DFT results

corundum (aluminum(III) oxide), (Mg_Al + C_Al) complex, charge -1, spin 1/2, about C1 symmetry, nucleus: O with 1 C at 1.41 Å and 3 Al at 1.95 to 2.13 Å, 1.41 Å from the atom with the most spin | r2SCAN on HSE06 geometries (remark: in a test radical the isotropic part was over 25% off the all-electron value) | ¹⁷O isotropic hyperfine coupling constant: -40.8 MHz | ¹⁷O dipolar hyperfine coupling T (A∥ = a_iso + 2T): -10.8 MHz
monoclinic hafnium(IV) oxide in P21/c, No. 14, (Cu_i + N_O) complex, charge -1, spin 1/2, on the O site with 4 Hf at a mean 2.20 Å, about C1 symmetry, nucleus: O with 4 Hf at 2.06 to 2.34 Å and 1 Cu at 2.24 Å, 2.24 Å from the atom with the most spin | r2SCAN on HSE06 geometries (remark: this charge is never the stable one; in a test radical the isotropic part was over 25% off the all-electron value) | ¹⁷O isotropic hyperfine coupling constant: -49.9 MHz | ¹⁷O dipolar hyperfine coupling T (A∥ = a_iso + 2T): -9.64 MHz
m-zirconium(IV) oxide, point defect Bi_Zr, charge 0, spin 1/2, about C1 symmetry, nucleus: O with 3 Zr at 2.13 to 2.26 Å and 1 Bi at 2.35 Å, 2.35 Å from the atom with the most spin | r2SCAN on HSE06 geometries (remark: this charge is never the stable one; in a test radical the isotropic part was over 25% off the all-electron value) | ¹⁷O isotropic hyperfine coupling constant: -27.8 MHz | ¹⁷O dipolar hyperfine coupling T (A∥ = a_iso + 2T): -9.58 MHz